Simulation summary

r2SCAN on r2SCAN+rVV10 geometries predicts that a free-standing (-101) film of 8 cation layers cut from monoclinic (P21/c) ZrO2 (with 1 H2O taken up on each face per 35 Å² cell) (remark: the same calculation in r2SCAN+rVV10 missed its lab check) has a surface formation energy (mean of both faces, relative to the crystal and free H2O at 0 K) of 0.7 J/m^2 and an average adsorption energy E$_{ads}$ per H$_{2}$O molecule, referenced to the clean slab (negative if favourable) of -1.744 eV.
LDA on r2SCAN+rVV10 geometries gives a T-phase (P42/nmc) HfO$_{2}$ (001) film with 8 layers of metal ions and vacuum on both sides (pristine surface, indexed using lattice parameters 3.6, 3.6 and 5.2 Å) (remark: not checked against measurements) a surface formation energy (mean of both faces) of 1.8 J/m^2, an energy with respect to the bulk monoclinic (P21/c) phase of 462.7 meV per cation, a bulk energy difference ΔE, parent phase minus monoclinic (P21/c) phase of 114.6 meV per cation and a size of the vacuum-level shift from one face to the other of 0.00 eV.
r2SCAN on r2SCAN+rVV10 geometries gives free-standing TiO$_{2}$ in the rutile structure (P42/mnm, (101) slab, thickness = 4 cation layers) (no adsorbates) (remark: not checked against measurements) a surface formation energy (mean of both faces) of 1.2 J/m^2 and a size of the vacuum-level shift from one face to the other of 0.00 eV.
PBEsol on r2SCAN+rVV10 geometries gives a free-standing (100) film of 2 cation layers cut from polar orthorhombic (Pca21) Hf0.5Zr0.5O2 (polar axis c, Hf and Zr in alternate planes, with 2 × (O replaced by 2 F) on each face per 26 Å² cell) (remark: not checked against measurements) a surface formation energy (mean of both faces, relative to the crystal and free HF and H2O at 0 K) of -1.0 J/m^2, an energy above the monoclinic bulk (space group P21/c), with HF and H$_{2}$O referenced to the free molecules at 0 K of -761.1 meV per cation, a bulk energy difference ΔE, parent phase minus monoclinic (P21/c) phase of 55.2 meV per cation and a vacuum-level shift on going from the negatively to the positively polarised face of 0.07 eV.